r2SCAN run on bare tetragonal SrTiO3(001), SrO-ended, recoil ejection of Sr from the surface, kick along the outward normal to the Sr atom, which has 8 Sr-O bonds to the surface and lies 0.19 Å below the highest atom, 1.21 nm² cell at 0 K finished: average Sr-O bond length to the surface before the kick = 2.69 Å, q(Sr) of the kicked atom (Bader partitioning, before recoil) = 1.62 e, average Bader charge on the bonded O neighbours prior to recoil = -1.34 e